Simulation summary

According to r2SCAN, LaPdHg (P6̄2m) has an occupation n_5d per La atom of 2.3, an occupied La 5d band centre relative to EF of -2.27 eV, an occupation n_4f per La atom of 0.2, an occupied La 4f band centre relative to EF of -1.91 eV, an occupation n_4d per Pd atom of 9.3 and an occupied Pd 4d band centre relative to EF of -3.11 eV.
At the r2SCAN+U level, Fe₁₀OF₁₉ (P1) shows an E_form of -2.48 eV atom⁻¹.
At the r2SCAN+rVV10 level, Ag₃CrSe₄ (P4̄3m) (remark: metallic, and in good metals electrons carry most of the heat) shows a bulk-to-shear modulus ratio of 5.31, a P-wave velocity VP of 2.37 km s⁻¹, a transverse acoustic velocity of 0.92 km s⁻¹, a vm of 1.04 km s⁻¹, a Debye temperature θD of 101 K and a minimum lattice thermal conductivity of 0.25 W m-1 K-1.
At the r2SCAN level, Mg₂MnSc₃S₈ (C2/m) shows a Mg–S nearest-neighbor distance of 2.42 Å, a Mn–S nearest-neighbor distance of 2.42 Å and a Sc–S nearest-neighbor distance of 2.55 Å.
At the HSE06 level, CsTlGeBr₄ (I4mm) shows a calculated bandgap of 1.64 eV.
According to r2SCAN+rVV10, Y₅Sb₄Se (Immm) has a PDOS(EF) of yttrium 4d orbitals per eV per atom of Y of 0.35, a PDOS(EF) of antimony 5s orbitals per eV per atom of Sb of 0.002, a PDOS(EF) of antimony 5p orbitals per eV per atom of Sb of 0.076 and a PDOS(EF) of selenium 4p orbitals per eV per atom of Se of 0.035.
According to r2SCAN+rVV10, ordered KSbTe₁.₅Se₀.₅ (P1) has an occupation n_3p per K atom of 6.0, a barycentre of the filled part of the K 3p band referenced to the valence band edge Ev of -13.45 eV, an occupation n_5s per Sb atom of 1.9, a barycentre of the filled part of the Sb 5s band referenced to the valence band edge Ev of -8.48 eV, an occupation n_5p per Sb atom of 2.7 and an occupation n_5s per Te atom of 1.8.
At the r2SCAN level, LaMgPd₄Sb₂ (R3̄m) shows an imaginary part of the dielectric constant due to interband transitions at 3 eV of 10 and an imaginary part of the dielectric constant due to interband transitions at 5 eV of 7.7.
At the r2SCAN+U level, FeV(PO₄)₂ (P2₁/m) shows a bulk elastic modulus of 64 GPa.
At the r2SCAN level, CaCo2GeP (I4mm) shows a PDOS(EF) of calcium 3d orbitals per eV per atom of Ca of 0.26, a PDOS(EF) of cobalt 3d orbitals per eV per atom of Co of 0.66, a PDOS(EF) of germanium 4s orbitals per eV per atom of Ge of 0.028, a PDOS(EF) of germanium 4p orbitals per eV per atom of Ge of 0.24 and a PDOS(EF) of phosphorus 3p orbitals per eV per atom of P of 0.22.
According to r2SCAN+rVV10, RbNaSiS₃ (P1̄) has a conduction-band density-of-states effective mass of 2.5 m0, a conduction band effective density of states Nc at room temperature of 9.7e+19 per cm³, a gap to the next-higher conduction band of 0.67 eV, a hole effective mass mh* of 6.6 m0, an effective hole mass for density of states calculations of 6.9 m0 and a NV (300 K) of 4.5e+20 per cm³.
According to r2SCAN, TaMn2Pt (P4/mmm) has an avg. Im ε_inter for λ from 800 to 2500 nm of 31.
At the r2SCAN level, NiPtCu (I4mm) shows a perceptual lightness L* of 86, a CIELAB a* of -2, a CIE 1976 b* coordinate of 7 and a chroma (C*ab) of 7.
According to r2SCAN, MgPtPuO₆ (P3̄1c) has a Bader partial charge averaged over Mg sites of 1.78 e, a Bader partial charge averaged over Pt sites of 1.64 e, a Bader partial charge averaged over Pu sites of 2.62 e and a Bader partial charge averaged over O sites of -1.01 e.
At the r2SCAN level, Li₂CdZrF₈ (I4̄) shows an energy above the convex hull of 0.0 meV per atom, an atomisation energy per atom of 4.82 eV atom⁻¹ and a mass density of 4.52 g/cm³.
At the HSE06 level, ordered SrZr₀.₅Ti₀.₅O₃ (P4mm) shows a calculated lowest direct bandgap of 3.89 eV and a calculated band gap with SOC of 3.46 eV.
According to r2SCAN+U, Li₄MnV₃O₈ (C2/m) has an electron effective mass me* along the b direction of 1.8 m0, a conduction-band effective mass 25° off the bc-plane normal of 11 m0 and an electron effective mass me* at 11° to [101̄] of 28 m0.
At the r2SCAN level, Sc2AuSn (I4/mmm) shows an occupation n_5p per Sn atom of 3.3 and an occupied Sn 5p band centre relative to EF of -2.89 eV.
According to r2SCAN shifted to the HSE06 gap, Cu2CdGeTe2S2 (Fmm2) has a calculated E_onset − Eg of 0.15 eV, a photon energy hν at the 10 per micron onset of direct absorption of 1.59 eV, an absorption coefficient at 589 nm from direct transitions of 19 per μm and a theoretical maximum power conversion efficiency of a 0.5 μm thick solar cell from direct absorption of 23.1 %.
According to HSE06, MgHgUI6 (P312) has a calculated lowest direct bandgap of 1.44 eV.
According to r2SCAN, Zn11InGa (C2/m) has a Ga quadrupolar coupling constant CQ (absolute value) of 12.0 MHz and a frequency of the uppermost Ga NQR line of 6.79 MHz.
According to r2SCAN+rVV10, RbCmTe₄ (P4/nbm) has a calculated lowest direct bandgap of 0.72 eV.
According to r2SCAN, Ti₄GeN₂ (Cmcm) has a bare Drude plasma energy of 2.95 eV, a minimum Drude plasma frequency over polarization directions of 2.09 eV, a lowest plasmon energy of 16.30 eV, a −ε′/ε″ (633 nm) of 0.11, an αs (opaque sample) of 43 % and a luminous transmittance T_lum for a 10 nm thin film of 28 %.
At the r2SCAN level, HfNiRuGa (F4̄3m) shows a bulk elastic modulus of 189 GPa.